{"formula": "Al1 Au4", "sg": "I4/m", "xc": "DFT-r2SCAN", "mean Bader charge (Au) [e]": -0.52, "mean Bader charge (Al) [e]": 2.09}
{"formula": "MnRhGa", "sg": "P63/mmc", "xc": "DFT-r2SCAN", "mean Bader charge (Mn) [e]": 0.71, "mean Bader charge (Rh) [e]": -0.96, "mean Bader charge (Ga) [e]": 0.25}
{"formula": "C2 Mg1 O4", "sg": "P2_1/c", "xc": "DFT-r2SCAN", "mean Bader charge (Mg) [e]": 1.78, "mean Bader charge (C) [e]": 1.78, "mean Bader charge (O) [e]": -1.33}
{"formula": "Ba2 O7 Pu2", "sg": "Imma", "xc": "r2SCAN+U", "mean Bader charge (Ba) [e]": 1.61, "mean Bader charge (Pu) [e]": 2.62, "mean Bader charge (O) [e]": -1.21}
{"formula": "CaSbF5", "sg": "C2/c", "xc": "DFT-r2SCAN", "mean Bader charge (Ca) [e]": 1.71, "mean Bader charge (Sb) [e]": 2.29, "mean Bader charge (F) [e]": -0.80}
{"formula": "Ba1 Mg3 Pd2", "sg": "Cmcm", "xc": "DFT-r2SCAN", "mean Bader charge (Ba) [e]": 1.07, "mean Bader charge (Mg) [e]": 1.24, "mean Bader charge (Pd) [e]": -2.39}
{"formula": "B1 C2 V4", "sg": "Cmcm", "xc": "DFT-r2SCAN", "mean Bader charge (V) [e]": 1.26, "mean Bader charge (B) [e]": -1.51, "mean Bader charge (C) [e]": -1.77}
{"formula": "Ba1 Cu5 In1", "sg": "I-4m2", "xc": "DFT-r2SCAN", "mean Bader charge (Ba) [e]": 1.11, "mean Bader charge (Cu) [e]": -0.25, "mean Bader charge (In) [e]": 0.16}
{"formula": "B2 Ir3 Y1", "sg": "P6/mmm", "xc": "DFT-r2SCAN", "mean Bader charge (Y) [e]": 1.81, "mean Bader charge (Ir) [e]": -0.63, "mean Bader charge (B) [e]": 0.04}
{"formula": "Cu3Pd3Se8", "sg": "R-3m", "xc": "DFT-r2SCAN", "mean Bader charge (Cu) [e]": 0.50, "mean Bader charge (Pd) [e]": 0.34, "mean Bader charge (Se) [e]": -0.31}
{"formula": "Al1 In2 Pt2 Rh1 Zr3", "sg": "Amm2", "xc": "DFT-r2SCAN", "mean Bader charge (Zr) [e]": 1.69, "mean Bader charge (Rh) [e]": -2.09, "mean Bader charge (Pt) [e]": -2.31, "mean Bader charge (In) [e]": 0.00, "mean Bader charge (Al) [e]": 1.64}
{"formula": "C9H5ClN2OS", "sg": "P-1", "xc": "r2SCAN+rVV10", "mean Bader charge (C) [e]": 0.33, "mean Bader charge (H) [e]": 0.13, "mean Bader charge (O) [e]": -1.14, "mean Bader charge (N) [e]": -1.27, "mean Bader charge (S) [e]": 0.28, "mean Bader charge (Cl) [e]": -0.25}
{"formula": "ordered Zr0.25Ti0.75V2", "sg": "Cm", "xc": "DFT-r2SCAN", "mean Bader charge (Zr) [e]": 1.02, "mean Bader charge (Ti) [e]": 1.07, "mean Bader charge (V) [e]": -0.53}
{"formula": "C4H8CuF2N2O2", "sg": "P2_1/c", "xc": "r2SCAN+rVV10", "mean Bader charge (N) [e]": -1.29, "mean Bader charge (H) [e]": 0.38, "mean Bader charge (Cu) [e]": 1.33, "mean Bader charge (C) [e]": 0.55, "mean Bader charge (O) [e]": -1.24, "mean Bader charge (F) [e]": -0.77}
{"formula": "C2 Hf3 O1", "sg": "C2/m", "xc": "DFT-r2SCAN", "mean Bader charge (Hf) [e]": 1.99, "mean Bader charge (C) [e]": -2.24, "mean Bader charge (O) [e]": -1.51}
{"formula": "As2 Mn3", "sg": "C2/m", "xc": "DFT-r2SCAN", "mean Bader charge (Mn) [e]": 0.82, "mean Bader charge (As) [e]": -1.23}